r2SCAN+rVV10 predicts that an isolated Cu adatom on Mo(110) whose top layer contains Ir at a fraction of 1/4 (remark: the added element's arrangement is assumed) has a shortest adatom–Mo bond length at the saddle point of the hop with the lowest activation energy of 2.46 angstrom, an adatom height at the transition state of the easiest hop, relative to the clean surface's outermost atom of 1.96 angstrom, a Bader charge at the saddle point of the lowest-barrier hop of -0.19 e and an adatom spin moment magnitude (Hirshfeld) at the lowest-barrier hopping saddle point of 0.00 μB.
r2SCAN+rVV10 gives a substrate-free ultrathin film of anatase-type TiO$_{2}$ (parent space group I41/amd, (101) orientation, 4 cation layers) (bare slab, in-plane cell relaxed, areas from the unrelaxed cell) (remark: not checked against measurements) a surface energy (mean of both faces) of 0.8 J/m^2 and an absolute vacuum-level difference between the two surfaces of 0.00 eV.
LAK on r2SCAN geometries predicts that an O atom (bonded to 1 In, 1 Ga and 2 Zn; 2.90 Å from the defect) (the higher in coupling of 2 such) at interstitial H (charge -1; as H on metal; nearest metals Zn at 1.7 Å, Zn at 1.7 Å, Zn at 2.6 Å, Zn at 2.8 Å and Zn at 3.3 Å) in amorphous InGaZnO4 (remark: such values missed their lab check; a learned potential made the glass; usually not the lowest form at this charge; includes a lasting rearrangement of the glass) has a ¹⁷O quadrupole coupling constant (C_Q) of 1.14 MHz.
optB88-vdW//rev-vdW-DF2 predicts that the reaction Mo(NH)(CO)2* → Mo(CO)2* + NH* on Mo/N-terminated β-Mo2N(001) (remark: this method puts whole depositions too far uphill; the surface itself rearranges) has a ΔE$_{rxn}$ (species adsorbed separately) of -0.36 eV.